Simulation summary

rev-vdW-DF2 run on the reaction RuOF4* + B* → RuOF3* + BF* on Ru(0001) (remark: this method puts whole depositions too far uphill) finished: reaction energy at infinite separation of the adsorbed species = -1.75 eV
a collision-limit estimate on r²SCAN-D4//PBE0-D3(BJ) run on gas-phase reaction Zn(tfac)2 → Zn(tfac) + tfac, tfac: trifluoroacetylacetonato (remark: not checked against measurements) finished: log10 of an upper bound on the high-pressure rate constant in s⁻¹ at 200 °C = -24.8, log10 of an upper bound on the high-pressure rate constant in s⁻¹ at 300 °C = -16.8, log10 of an upper bound on the high-pressure rate constant in s⁻¹ at 400 °C = -11.1
harmonic transition-state theory on r²SCAN+rVV10//rev-vdW-DF2 run on bond-breaking step that turns adsorbed SiF₃N(CH₃)₂ into adsorbed SiF₂N(CH₃)₂ plus fluorine adatom on Co/Si-terminated CoSi(100) (remark: the same calculation in rev-vdW-DF2 missed its lab check on barriers; the slab's lower magnetic state isn't used) finished: 200 °C forward rate constant, log10(k/s⁻¹) = 3.9, 300 °C forward rate constant, log10(k/s⁻¹) = 5.3, 400 °C forward rate constant, log10(k/s⁻¹) = 6.2, log10 of the reverse rate coefficient in s⁻¹ per surface site at 300 °C, for unit coverages of the reacting species = -1.3, log10 γ at 300 °C, γ = reaction probability per gas-surface collision = -4.0
RPBE at r²SCAN's lattice run on zinc-blende gallium monophosphide, P self-interstitial (Pᵢ), charge +1, Cs symmetry, local vibrational mode: the highest of 6 found about its light atoms (remark: further local modes may be missing) finished: harmonic wavenumber for a supercell of 64 lattice sites with single-k-point sampling = 483 cm^-1
RPBE//rev-vdW-DF2 run on H atom transfer from adsorbed CH₃CH(CH₃)NCHCH to the Si-terminated NiSi₂(111) surface, leaving CH₃C(CH₃)NCHCH* finished: activation barrier relative to the adsorbed reactant = 1.55 eV
DLPNO-CCSD(T)/CBS//B3LYP-D4 plus ωB97M-V/SMD solvation run on the aqueous cleavage of the Si-Si bond of SiH3-SiH3 (a cluster model of silicon) by H3PO4, 3 further explicit waters, etchant at 1 mol/L, direct path with no adduct (remark: this method missed its lab check) finished: relative Gibbs energy of the pre-reactive complex (25 °C, separated reactants as zero) = 35.9 kJ mol⁻¹, Gibbs free energy of the transition state (Si–O formation, Si–Si cleavage and 2 H transfers) relative to the separated reactants at 25 °C = 149.7 kJ mol⁻¹, product-complex free energy at 25 °C, referenced to the free reactants = -45.5 kJ mol⁻¹
r²SCAN on PBEsol geometries run on cubic iridium (space group Fm3̄m), O on an interstitial site at the 90° (edge) 1/2⟨110⟩ dislocation, b = 1/2⟨110⟩, line direction ⟨112⟩, slip plane (111), defect spacing of 9.4 Å along the line (remark: this method missed its lab check in other metals) finished: binding energy to the dislocation (positive = attractive) = 2.19 eV
r²SCAN+rVV10 run on SiH2(NMe2)2 adsorbed on fluorinated monoclinic HfO2(-111), with 18.3 F per nm², non-dissociative adsorption, θ = 0.76 nm⁻² (remark: the surface is metastable, as it has a lower form; a bond of the surface opens) finished: d_min(N_ads-Hf_surf) = 2.29 Å, largest Δd(Si-N) on adsorption = 0.156 Å, largest Δd(C-N) on adsorption = 0.054 Å, largest Δd(Si-H) on adsorption = -0.029 Å
HSE06 + Boltzmann transport with a constant mean free path run on Ni3Ti-type ZrPd₃, r2SCAN-relaxed structure (remark: the same calculation in r2SCAN missed its lab check) finished: Hall carrier density at 295 K from the absolute value of the average Hall coefficient = 1.33 ×10²² cm⁻³, Hall-effect mobility at 295 K per nm of carrier mean free path = 1.40 cm² V⁻¹ s⁻¹
r²SCAN+rVV10 run on bare W(110) surface, surface W atom (bonded to H and 10 W, and to C of the adsorbate; level with the adsorbate-free surface's top heavy atom; one of 4 alike) beside reacted InMe3 (split into CH3In (on W) and 2 × CH3 (on W)), areal coverage of 0.88 per square nanometer (remark: other products may be lower) finished: bond length d(W-H) = 2.21 Å, min. W-W bond distance = 2.70 Å, longest W–W bond = 3.15 Å, surface–adsorbate W–C bond length = 2.42 Å
HSE06 run on rhombohedral lanthanum aluminium oxide, Ru substitutional on Al (RuAl) finished: shortest Ru–O bond length, q = -1 = 2.06 Å, Δr(Ru) from the lattice site, q = -1 = 0.00 Å
r²SCAN+rVV10 with PBEsol's Born charges and ε∞ run on rocksalt MgO with 5 Mg replaced by Be in a supercell of 16 formula units, lowest-energy configuration found, zero stress, space group P1, pseudocubic axes a ≤ b ≤ c, single-domain response at 0 K and constant strain (remark: this method missed its lab check; the rock-salt cell is probably only metastable; r2SCAN+rVV10 misses the rise in permittivity seen in real (Be,Mg)O films) finished: mean static relative permittivity = 9.48, static relative permittivity along the a axis = 9.29, static εr along b = 9.38, total (ionic + electronic) dielectric constant in the c direction = 9.78
HSE06 run on α-quartz SiO2 (space group P3221), C on O's site next to Ga on Si's site, charge -1, spin 1, about C1 symmetry, nucleus: Ga with 3 O at 1.81 to 1.82 Å and 1 C at 1.89 Å, part of the defect, 1.89 Å from the atom with the most spin finished: ⁶⁹Ga nuclear quadrupole coupling eQV_zz/h = -28.3 MHz, EFG asymmetry (Vxx − Vyy)/Vzz = 0.23, net spin within the atom's Voronoi cell = 0.027 electrons, s-orbital spin population in the atom's PAW sphere = -0.010 electrons, p-orbital spin population in the atom's PAW sphere = -0.004 electrons, d-orbital spin population in the atom's PAW sphere = 0.024 electrons
r2SCAN run on N_O in amorphous In-Ga-Zn-O (In:Ga:Zn = 2:1:2), O site originally coordinated by two Zn (1.93, 1.93 Å) and two In (2.16, 2.22 Å), Fermi level at the CBM, relative to ½N₂ and ½O₂ (remark: a learned potential made the glass; not checked against measurements, and a related check on crystals missed; a single hole may be bound too weakly; one site in one model) finished: E^f (q = 0) = 4.80 eV
transition-state theory on rev-vdW-DF2//r²SCAN+rVV10 run on Si(110) whose outermost Si atoms each hold one H, reaction Si-H* + HfCl4 → Si-HfCl3* + HCl (ligand exchange on a hydrogen-ended surface), in-plane supercell area 1.25 nm² (remark: not checked against measurements) finished: base-10 logarithm of the rate constant (s⁻¹) at 300 °C, with the adsorbed state as the initial state = -4.9, base-10 logarithm of the rate constant (s⁻¹) at 400 °C, with the adsorbed state as the initial state = -2.2
PBEsol + defect scattering theory run on Ru2Al3 (space group I4/mmm), off-center F on Al's site, the 4e Al site (remark: not checked against measurements) finished: Δρ0,avg/c in the dilute limit = 45.5 μΩ cm per at.%
LAK + Landauer transport run on C at the Σ9 (114)[1-10] symmetric tilt grain boundary in fcc Cu, interstitial, 3.69 solute atoms per nm² (remark: the same calculation in r2SCAN missed its lab check on pure metals' clean boundaries; a lower structure may exist; the solute changed the boundary's structure; may not be converged) finished: impurity-induced excess boundary resistance (resistance × area) = 0.293 fΩ m², specific resistance = 0.415 fΩ m², mean electron reflectivity = 31.9 %, G/A (Landauer) = 0.7691 ×10¹⁵ S/m²
B2GP-PLYP-D3(BJ)//ωB97X-D3(BJ) run on dissociative electron attachment to gas-phase AsOBr yielding AsBr⁻ + O (remark: not checked against measurements) finished: thermodynamic threshold (T = 0 K) = 3.82 eV
ωB97M-V/SMD//B3LYP-D4 run on Ge–O bond cleavage in GeH₂(SiH₃)-OH (a cluster model of SiGe) by HF together with H₃O⁺ in aqueous solution, with 3 extra water molecules treated explicitly, 1 mol L⁻¹ preassembled etchant, via an associative pathway (remark: this method missed its lab check) finished: relative Gibbs energy of the pre-reactive complex (25 °C, separated reactants as zero) = 15.2 kJ mol⁻¹, Gibbs free energy change for forming the intermediate adduct from the separated reactants at 25 °C = 3.8 kJ mol⁻¹, product-complex free energy at 25 °C, referenced to the free reactants = -1.0 kJ mol⁻¹
harmonic transition-state theory on rev-vdW-DF2 run on reaction Si₃H₈* + Br* → SiH₃SiH₂SiH₂* + HBr* on Si-terminated tetragonal WSi₂(112) (remark: this method missed its lab check on barriers) finished: log10 of the forward rate constant in site⁻¹ s⁻¹ at 200 °C and unit coverages = -0.9, log10 of the forward rate constant in site⁻¹ s⁻¹ at 300 °C and unit coverages = 1.3, log10 of the forward rate constant in site⁻¹ s⁻¹ at 400 °C and unit coverages = 2.9, log10 of the reverse rate coefficient in s⁻¹ per surface site at 300 °C, for unit coverages of the reacting species = 6.6
r2SCAN run on underdense amorphous InGaZnO₄ of density 5.53 g/cm³, O atom (bonded to 1 In, 1 Ga and 1 Zn; 2.70 Å from the defect) at an O vacancy (charge +2; the missing O was bonded to 2 In, 1 Ga and 1 Zn; nearest metals Ga at 2.2 Å, In at 2.3 Å, In at 2.6 Å, Zn at 3.7 Å and Zn at 3.7 Å) (remark: such values missed their lab check; a learned potential made the glass; includes a lasting rearrangement of the glass) finished: C_Q(¹⁷O) = 5.47 MHz, electric-field-gradient (EFG) asymmetry η = 0.42
ωB97M-V//ωB97X-D3(BJ) run on gas-phase reaction SiCl₄ + HCOOH → SiCl₃OCHO + HCl finished: molar reaction enthalpy ΔrH at T = 298 K = 1.3 kJ mol⁻¹, reaction Gibbs energy ΔrG at 100 °C and 1 bar = 3.4 kJ mol⁻¹, reaction Gibbs energy ΔrG at 200 °C and 1 bar = 4.2 kJ mol⁻¹, reaction Gibbs energy ΔrG at 300 °C and 1 bar = 4.9 kJ mol⁻¹, reaction Gibbs energy ΔrG at 400 °C and 1 bar = 5.5 kJ mol⁻¹
r²SCAN on r²SCAN+rVV10 geometries run on hydroxylated monoclinic ZrO₂(1̄11) surface (4.5 bridging OH/nm²), surface O atom (bonded to 2 Zr, and to Hf of the adsorbate; 0.3 Å below the adsorbate-free surface's top heavy atom) beside the adsorbed product of the step O-H* + O-Hf(C5H5)(NMe2)2* → (O)2Hf(C5H5)(NMe2)* + HNMe2 (earlier: HfCp(NMe2)3 binds at O-H and loses NMe2 as HNMe2), areal coverage of 0.75 per square nanometer (remark: the product may have lower forms) finished: initial-state Bader charge of O (no core hole) = -1.30 e, QTAIM charge of O in the presence of the core hole, including the hole's charge = -0.79 e
PW6B95-D3(BJ)//ωB97X-D3(BJ) run on the gas-phase ligand exchange SiCl(CH3)3 + SiH3N(CH3)2 → SiCl(CH3)2(N(CH3)2) + SiH3CH3 (remark: not checked against measurements) finished: molar reaction enthalpy ΔrH at T = 298 K = -15.4 kJ mol⁻¹